Formula & Space group & Case & Functional & Remark & Result \\
\hline
3C-silicon carbide & F-43m & Na atom occupying a C lattice site, defect charge +3, Na relaxes away from the ideal site & HSE06 & from a small supercell, whose images affect the defect strongly; rough, as an atom is too loosely held to be harmonic & Na self-force constant along the softest principal axis 5.0 eV/Å²; intermediate principal on-site spring constant k$_{mid}$ of sodium 11.0 eV/Å²; largest eigenvalue of the on-site force-constant matrix of Na 11.6 eV/Å² \\
diamond-cubic Ge & Fd-3m & interstitial Na, charge +1 & r2SCAN & - & isotropic on-site force constant of Na 6.5 eV/Å² \\
indium gallium zinc oxide & R3m & Na atom occupying an In lattice site, ordered structure, -2 charge state & HSE06 & its small supercell probably lowers the symmetry & Na self-force constant along the softest principal axis 2.8 eV/Å²; intermediate principal on-site spring constant k$_{mid}$ of sodium 5.7 eV/Å²; largest eigenvalue of the on-site force-constant matrix of Na 5.8 eV/Å² \\
wurtzite zinc oxide & P6$_3$mc & Na atom occupying a Zn lattice site, charge state -1 & PBEsol & - & Na self-force constant along the softest principal axis 5.9 eV/Å²; intermediate principal on-site spring constant k$_{mid}$ of sodium 6.6 eV/Å²; largest eigenvalue of the on-site force-constant matrix of Na 6.6 eV/Å² \\